First-principles data

ordered Mg0.125Zn0.875Se (space group F-43m), point defect Na(Zn), ordered alloy, 24g Wyckoff site, 4-fold Se coordination, average bond length 2.46 Å | HSE06 (remark: a lower state may be missing; a further charge may be stable; not checked against measurements) | most positive stable charge state: 0.00 e | lower end of the stable charge-state range: -1 e
ordered Ga0.125Al0.875N (space group Cm), point defect Sr(Al), ordered alloy, Wyckoff position 2a, coordinated by 4 N at an average distance of 1.90 Å | HSE06 (remark: a charge may not be stable; a lower state may be missing; a further charge may be stable; not checked against measurements) | most positive stable charge state: 2 e
single Cr adatom on a freestanding 1T-PtSe2 monolayer | dielectric-dependent range-separated hybrid r²SCAN | maximum stable charge state: 1 e | lowest accessible stable charge state q: -1 e
α-MoO3, point defect Ar(i) | DD-RSH-CAM (remark: a lower state may be missing; the carriers may be the host's own; a further charge may be stable; this method missed its lab check) | most positive stable charge state: 2 e
zinc-blende AlSb, point defect Br(Sb) | DD-RSH-CAM (remark: a further charge may be stable) | most positive stable charge state: 2 e | lower end of the stable charge-state range: 0.00 e
Al2SbAs (space group P-4m2), Na on Al's site, an ordered alloy | HSE06 (remark: a further charge may be stable) | most positive stable charge state: 0.00 e | lower end of the stable charge-state range: -2 e
BiSbTe3 (space group P2/m), point defect Mg(Bi), ordered phase of the alloy | DD-RSH-CAM (remark: this method missed its lab check) | most positive stable charge state: 0.00 e | lower end of the stable charge-state range: -1 e
ordered Ga0.75Al0.25P (space group P-43m), point defect Zn(Ga), ordered phase of the alloy | HSE06 (remark: not checked against measurements) | most positive stable charge state: 0.00 e | lower end of the stable charge-state range: -1 e